With r²SCAN, we obtain for Cs2SrCaF6 in P4/mmm an electron density of states mass of 0.46 m_e, an effective density of conduction states at 300 K of 7.9e+18 per cm³, a distance to the next conduction band of 0.97 eV, a hole mass of 1.6 m_e, a hole density of states mass of 15 m_e and an effective density of valence states at 300 K of 1.4e+21 per cm³.
With r²SCAN+rVV10, we obtain for C13H15ClN2O6 in P21 an electron density of states mass of 4.2 m_e, an effective density of conduction states at 300 K of 2.2e+20 per cm³, a distance to the next conduction band of 0.11 eV, a hole density of states mass of 16 m_e, an effective density of valence states at 300 K of 1.6e+21 per cm³ and a distance to the next valence band of 0.00 eV.
With r²SCAN, we obtain for CaHg3F8 in Pm-3m an electron density of states mass of 0.42 m_e, an effective density of conduction states at 300 K of 6.9e+18 per cm³, a distance to the next conduction band of 3.29 eV, a hole mass of 9.8 m_e, a hole density of states mass of 22 m_e and an effective density of valence states at 300 K of 2.5e+21 per cm³.
Calculations on V2(HPO4)3(PO4) in P1 with r²SCAN+U yield an electron density of states mass of 2.3 m_e, an effective density of conduction states at 300 K of 8.8e+19 per cm³, a distance to the next conduction band of its spin of 0.06 eV, a distance to the conduction bottom of the other spin of 0.08 eV, a hole mass of 12 m_e and a hole density of states mass of 6.6 m_e.
With r²SCAN+rVV10, we obtain for C7H8AgN3O4 in P-1 an electron density of states mass of 5.2 m_e, an effective density of conduction states at 300 K of 3e+20 per cm³, a distance to the next conduction band of 0.04 eV, a hole mass of 12 m_e, a hole density of states mass of 12 m_e and an effective density of valence states at 300 K of 1e+21 per cm³.
With r²SCAN+rVV10, we obtain for Cs2Li2P2Se6 in C2/m an electron density of states mass of 1.2 m_e, an effective density of conduction states at 300 K of 3.2e+19 per cm³, a distance to the next conduction band of 0.36 eV, a hole mass of 1.2 m_e, a hole density of states mass of 1.6 m_e and an effective density of valence states at 300 K of 5.1e+19 per cm³.
With r²SCAN, we obtain for Ac2O2S in P-3m1 an electron density of states mass of 0.46 m_e, an effective density of conduction states at 300 K of 7.9e+18 per cm³, a distance to the next conduction band of 1.56 eV, a hole mass of 2.6 m_e, a hole density of states mass of 4.8 m_e and an effective density of valence states at 300 K of 2.6e+20 per cm³.
With r²SCAN+rVV10, we obtain for Cs2Ce2CdS6 in C2/m an electron density of states mass of 24 m_e, an effective density of conduction states at 300 K of 3e+21 per cm³, a distance to the next conduction band of 0.00 eV, a hole mass of 4.2 m_e, a hole density of states mass of 9.3 m_e and an effective density of valence states at 300 K of 7.1e+20 per cm³.
With r²SCAN+rVV10, we obtain for Yb(H2SO4)2(HSO4)2 in P-1 an electron density of states mass of 0.54 m_e, an effective density of conduction states at 300 K of 1e+19 per cm³ and a distance to the next valence band of 0.01 eV.
Calculations on SmOBr (samarium oxybromide) in P4/nmm with r²SCAN+rVV10 yield an electron density of states mass of 0.74 m_e, an effective density of conduction states at 300 K of 1.6e+19 per cm³, a distance to the next conduction band of 0.31 eV, a hole mass of 1.9 m_e, a hole density of states mass of 3.8 m_e and an effective density of valence states at 300 K of 1.8e+20 per cm³.
With r²SCAN, we obtain for CuIn2PS2 in I-4m2 an electron density of states mass of 0.073 m_e, an effective density of conduction states at 300 K of 4.9e+17 per cm³, a distance to the next conduction band of 1.79 eV, a hole mass of 0.89 m_e, a hole density of states mass of 1.3 m_e and an effective density of valence states at 300 K of 3.6e+19 per cm³.
Calculations on Na2LiMgH5 in Cmc21 with r²SCAN yield an electron density of states mass of 2.6 m_e, an effective density of conduction states at 300 K of 1.1e+20 per cm³, a distance to the next conduction band of 0.44 eV, a hole mass of 1.6 m_e, a hole density of states mass of 2.8 m_e and an effective density of valence states at 300 K of 1.2e+20 per cm³.
With r²SCAN+rVV10, we obtain for SrPtH2Cl8 in P-1 an electron density of states mass of 4.2 m_e, an effective density of conduction states at 300 K of 2.1e+20 per cm³, a distance to the next conduction band of 0.16 eV, a hole mass of 3.4 m_e, a hole density of states mass of 4.2 m_e and an effective density of valence states at 300 K of 2.2e+20 per cm³.
With r²SCAN, we obtain for CdZn4O5 in I-4m2 an electron density of states mass of 0.15 m_e, an effective density of conduction states at 300 K of 1.5e+18 per cm³, a distance to the next conduction band of 2.08 eV, a hole mass of 1.9 m_e, a hole density of states mass of 3.7 m_e and an effective density of valence states at 300 K of 1.8e+20 per cm³.
Calculations on Rb2MnCrS4 in Fddd with r²SCAN+rVV10 yield an electron density of states mass of 18 m_e, an effective density of conduction states at 300 K of 1.9e+21 per cm³, a distance to the next conduction band of its spin of 0.00 eV, a hole mass of 3.0 m_e, a hole density of states mass of 2.7 m_e and an effective density of valence states at 300 K of 1.1e+20 per cm³.
Calculations on Pb2MnI6 in P-31m with r²SCAN+U+rVV10 yield an electron density of states mass of 1.1 m_e, an effective density of conduction states at 300 K of 2.7e+19 per cm³, a distance to the next conduction band of its spin of 0.03 eV, a hole mass of 0.87 m_e, a hole density of states mass of 1.0 m_e and an effective density of valence states at 300 K of 2.6e+19 per cm³.
Calculations on RbKSiS3 in C2/m with r²SCAN+rVV10 yield an electron density of states mass of 1.1 m_e, an effective density of conduction states at 300 K of 3e+19 per cm³, a distance to the next conduction band of 0.88 eV, a hole mass of 4.4 m_e, a hole density of states mass of 4.1 m_e and an effective density of valence states at 300 K of 2.1e+20 per cm³.
Calculations on Cu2(PO4)(OH) in P21/c with r²SCAN yield an electron density of states mass of 8.2 m_e, an effective density of conduction states at 300 K of 5.8e+20 per cm³, a distance to the next conduction band of its spin of 0.00 eV, a hole mass of 6.8 m_e, a hole density of states mass of 5.9 m_e and an effective density of valence states at 300 K of 3.6e+20 per cm³.
Calculations on NaLaPo2 in R-3m with r²SCAN+rVV10 yield an electron density of states mass of 1.3 m_e, an effective density of conduction states at 300 K of 3.7e+19 per cm³, a distance to the next conduction band of 0.86 eV, a hole mass of 0.85 m_e, a hole density of states mass of 2.3 m_e and an effective density of valence states at 300 K of 8.8e+19 per cm³.
With r²SCAN, we obtain for ZrIrCuSn in F-43m an electron density of states mass of 3.4 m_e, an effective density of conduction states at 300 K of 1.6e+20 per cm³, a distance to the next conduction band of 0.95 eV, a hole mass of 0.55 m_e, a hole density of states mass of 4.5 m_e and an effective density of valence states at 300 K of 2.4e+20 per cm³.
Calculations on MgZn2BeO4 in I-42m with r²SCAN yield an electron density of states mass of 0.33 m_e, an effective density of conduction states at 300 K of 4.7e+18 per cm³, a distance to the next conduction band of 3.61 eV, a hole mass of 2.1 m_e, a hole density of states mass of 3.5 m_e and an effective density of valence states at 300 K of 1.6e+20 per cm³.
With r²SCAN, we obtain for Ca3HfSi2O9 in P21/c an electron density of states mass of 0.65 m_e, an effective density of conduction states at 300 K of 1.3e+19 per cm³, a distance to the next conduction band of 0.36 eV, a hole mass of 5.5 m_e, a hole density of states mass of 6.7 m_e and an effective density of valence states at 300 K of 4.4e+20 per cm³.
Calculations on RbHClF in Ima2 with r²SCAN yield an electron density of states mass of 0.48 m_e, an effective density of conduction states at 300 K of 8.3e+18 per cm³, a distance to the next conduction band of 1.93 eV, a hole mass of 4.5 m_e, a hole density of states mass of 7.2 m_e and an effective density of valence states at 300 K of 4.9e+20 per cm³.
With r²SCAN, we obtain for TlPuO4 in P21/c an electron density of states mass of 5.0 m_e, an effective density of conduction states at 300 K of 2.8e+20 per cm³, a distance to the next conduction band of its spin of 0.08 eV, a hole mass of 3.7 m_e, a hole density of states mass of 4.7 m_e and an effective density of valence states at 300 K of 2.6e+20 per cm³.
Calculations on KIrCl6 in C2/c with r²SCAN+rVV10 yield an electron density of states mass of 11 m_e, an effective density of conduction states at 300 K of 8.7e+20 per cm³, a distance to the next conduction band of its spin of 0.00 eV, a hole mass of 4.7 m_e, a hole density of states mass of 5.6 m_e and an effective density of valence states at 300 K of 3.3e+20 per cm³.
With r²SCAN+rVV10, we obtain for Cs2ThS3 in C2/m an electron density of states mass of 2.1 m_e, an effective density of conduction states at 300 K of 7.9e+19 per cm³, a distance to the next conduction band of 0.18 eV, a hole mass of 1.6 m_e, a hole density of states mass of 1.7 m_e and an effective density of valence states at 300 K of 5.8e+19 per cm³.
With r²SCAN, we obtain for Zr2Ni2AlSb in I-42d an electron density of states mass of 1.4 m_e, an effective density of conduction states at 300 K of 4.2e+19 per cm³, a distance to the next conduction band of 0.00 eV, a hole mass of 1.7 m_e, a hole density of states mass of 4.4 m_e and an effective density of valence states at 300 K of 2.3e+20 per cm³.
Calculations on Ag5BiF8 in I-4 with r²SCAN yield an electron density of states mass of 2.6 m_e, an effective density of conduction states at 300 K of 1e+20 per cm³, a distance to the next conduction band of 2.87 eV, a hole mass of 13 m_e, a hole density of states mass of 20 m_e and an effective density of valence states at 300 K of 2.2e+21 per cm³.
With r²SCAN, we obtain for RbNaCd3O4 in Cm an electron density of states mass of 0.25 m_e, an effective density of conduction states at 300 K of 3.2e+18 per cm³, a distance to the next conduction band of 3.69 eV, a hole mass of 2.7 m_e, a hole density of states mass of 4.2 m_e and an effective density of valence states at 300 K of 2.1e+20 per cm³.
Calculations on Li12Mn2O9 in P1 with r²SCAN+U yield an electron density of states mass of 8.0 m_e, an effective density of conduction states at 300 K of 5.7e+20 per cm³, a distance to the next conduction band of its spin of 0.13 eV, a distance to the conduction bottom of the other spin of 1.82 eV, a hole mass of 15 m_e and a hole density of states mass of 8.0 m_e.
With r²SCAN+rVV10, we obtain for Tl3Sb2AsTe6 in C2/m an electron density of states mass of 0.11 m_e, an effective density of conduction states at 300 K of 9.7e+17 per cm³, a distance to the next conduction band of 0.46 eV, a hole mass of 0.17 m_e, a hole density of states mass of 0.15 m_e and an effective density of valence states at 300 K of 1.4e+18 per cm³.
Calculations on C12H18O2 in P-1 with r²SCAN+rVV10 yield an electron density of states mass of 8.1 m_e, an effective density of conduction states at 300 K of 5.8e+20 per cm³, a distance to the next conduction band of 0.00 eV, a hole mass of 9.4 m_e, a hole density of states mass of 11 m_e and an effective density of valence states at 300 K of 9.1e+20 per cm³.